[r²SCAN] InP:Ca (F-43m, N_Ca = 3.1×10²⁰ cm⁻³, 1.56% of In sites), periodic array of neutral dopants, at the undoped r2SCAN+rVV10 lattice, no spin-orbit coupling (remark: the same calculation in HSE06 missed its lab check): calculated change in the band gap on doping (between the host-like band edges) = 0.022 eV
[DD-PBE0 on HSE06 geometries] HfZrO4 (Pc), F on O's site next to N on O's site, polar orthorhombic phase, Hf and Zr in alternate (001) planes, charge -1, spin 1/2, on the O site with 1 Hf and 2 Zr at a mean 2.11 Å and the O site with 2 Hf and 2 Zr at a mean 2.19 Å, about C1 symmetry: net spin on all the F atoms = 0.02 electrons, net spin on all the Hf atoms = 0.12 electrons, net spin on all the N atoms = 0.00 electrons, net spin on all the O atoms = 0.29 electrons, net spin on all the Zr atoms = 0.57 electrons
[a mean-field microkinetic model on r2SCAN+rVV10//rev-vdW-DF2 (worse than guessing on published processes)] thermal ALD growth of Ir on Ir(100) with the (η⁵-C5H5)Ir(CO)2 half-cycle followed by the NH3 half-cycle, doses: 10 Pa for 2 s then 100 Pa for 10 s, with 5 s purges (remark: this model missed its lab check; the precursor already loosens a ligand as it lands; the model has no sink for the precursor's carbon, so any that stays limits growth; no growth of Ir, with solid C favoured; that may be false, as this functional puts deposition too far uphill): net Ir growth per cycle (100 °C) = 0.0060 atoms/nm², net Ir growth per cycle (200 °C) = 0.0072 atoms/nm², net Ir growth per cycle (300 °C) = 0.025 atoms/nm²
[r2SCAN with half a core hole] amorphous In-Ga oxide (In:Ga = 1:1), O atom (neighbours In at 2.01 Å (which has 5 O), In at 2.04 Å (5 O), In at 2.22 Å (6 O)), defect-free, quenched sample 7, 1 eV broadening, energy scale calibrated to ZnO's measured peak (remark: not checked against measurements; a learned potential made the glass): peak cross-section of the O K-edge absorption (1st of 3 peaks) = 0.89 Mb, peak cross-section of the O K-edge absorption (2nd of 3 peaks) = 0.85 Mb, peak cross-section of the O K-edge absorption (3rd of 3 peaks) = 0.54 Mb
[r2SCAN+rVV10] β-Si3N4(0001) surface with 6.0 NH2 groups and 6.0 NH groups per nm², etch step (*N)SiF3 + FNO(g) → *N(NO) + SiF4(g) (FNO breaking the last Si-N back bond; once the site has reacted with 2 HF), 1.50 nm² cell (remark: not checked against measurements): adsorption energy before reaction (negative if bound) = -0.60 eV, reaction energy (from the separated reactants to the separated products) = -1.25 eV, reaction energy (from the separated reactants to the separated products, at the best site found) = -1.35 eV, reaction energy (from the separated reactants to the adsorbed products, before desorption) = -1.53 eV, desorption energy of the gaseous product = 0.28 eV
[HSE06 ΔSCF on r2SCAN geometries] amorphous Ga-Zn oxide (Ga:Zn = 1:2), O atom (neighbours Zn at 1.88 Å (which has 4 O), Zn at 1.98 Å (2 O), Zn at 2.01 Å (4 O), Zn at 2.12 Å (4 O); 3.12 Å from the defect) at an O vacancy with one H 2.6 Å away (charge -1; as H on metal; the missing O was bonded to 4 Zn; the metals nearest to the vacant site are Zn at 1.5 Å, Zn at 1.6 Å, Zn at 1.8 Å, Zn at 2.1 Å and Zn at 3.5 Å) (remark: not checked against measurements; a learned potential made the glass; metals trap two of the electrons, and in HSE06 such forms are almost never as stable as charge +1; without the cell's charged background, about 0.2 eV higher per unit of positive charge): core-level O 1s binding-energy shift (relative to its element's mean in the defect-free film) = 0.12 eV
[LAK on r2SCAN geometries] amorphous GaZnO_x (Ga/Zn = 2/1), O atom (bonded to 2 Ga and 2 Zn; 2.21 Å from the defect) at an O vacancy (charge +2; the missing O was bonded to 2 Ga and 2 Zn; nearest metals Ga at 2.1 Å, Ga at 2.3 Å, Zn at 2.4 Å, Zn at 2.7 Å and Ga at 3.6 Å) (remark: such values missed their lab check; a learned potential made the glass): quadrupole coupling C_Q of ¹⁷O = -3.34 MHz
[HSE06] rutile GeO2, pair made of a vacant oxygen site and a silicon substitutional on germanium, charge +1, spin 1/2, about C2v symmetry, nucleus: Si with 5 O at 1.67 to 1.76 Å, part of the defect, 3.76 Å from the atom with the most spin (remark: this charge is never the stable one): net spin on the atom (in its Voronoi cell) = 0.030 electrons, net p spin on the atom (in its PAW sphere) = 0.001 electrons, net d spin on the atom (in its PAW sphere) = 0.001 electrons